Computed values

compound  space group  system  theory  remark  result
CaRuNiSi2  #119  -  PBEsol  -  electronic density of states near the Fermi level (within about 0.4 eV) 0.429 states/eV per atom
CaTi2Ir2  #139  -  r2SCAN  -  E_form -0.80 eV/atom
Ta2W3Al6  #38  -  MS-PBEl  -  electronic density of states near the Fermi level (within about 0.4 eV) 0.468 states/eV per atom
Mg9InGa2  #123  -  PBEsol  -  electronic density of states near the Fermi level (within about 0.4 eV) 0.393 states/eV per atom
RhTeCl  #12  two-dimensional structure, 2 layers  r2SCAN+rVV10  -  ionisation energy 5.57 eV
GeBi2S4  #166  -  HLE17  -  electron effective mass m* 0.28 mₑ
Pd2AgCuIn(11-20) slab  #160  8.7 Å film  r2SCAN+rVV10  doubtful: the cells may differ in a second way, such as a distortion that only some of them made, so their differences needn't come from the stated change  electronic density of states near the Fermi level (within about 0.2 eV) 0.408 states/eV per atom
MoReSn2S8  #1  indium substituting for tin (site 1 of 2), 1 in 6  optB88-vdW  -  electronic density of states near the Fermi level (within about 0.4 eV) 0.394 states/eV per atom